According to DFT (r2SCAN), an O atom (of a hydroxyl; neighbours Zn at 1.90 Å (which has 4 O), In at 2.42 Å (5 O); H at 0.965 Å; 0.97 Å from the defect) at interstitial H (charge -1; as a hydroxyl; nearest metals Zn at 2.5 Å, In at 2.9 Å, Ga at 3.3 Å, Ga at 3.4 Å and Zn at 3.6 Å) in InGaZnO4 in a low-density amorphous state at 4.75 g/cm³ (remark: such values missed their lab check; a learned potential made the glass; it may ionize in a larger cell; metals trap two of the electrons, and in HSE06 such forms are almost never as stable as charge +1) has a C_Q (e²qQ/h) of ¹⁷O of -7.06 MHz and a quadrupolar asymmetry of 0.67.